CsNaAs2O6 in P1; DD-r2SCANH with spin-orbit coupling; calculated energy band gap 7.91 eV
CuUO4 in P21/c; DFT (r2SCAN); E_f -2.41 eV per atom
Mn3GeN in Pm-3m; DFT (r2SCAN); maximum on-site magnetic moment 3.23 Bohr magnetons; μ_0M_s 0.66 T; magnitude of the spin polarization at the Fermi level 18 %; lowest energy among non-FM spin configurations, referenced to FM -192.4 meV per magnetic atom [measured: Mn3GeN (T4 tetragonal, I4/mcm): saturation moment per atom 0.158 μB (approximate, extrapolated to 0 K and infinite field)]
Sr2TiRuO6 in I4/m; r2SCAN+U; E_f -2.81 eV per atom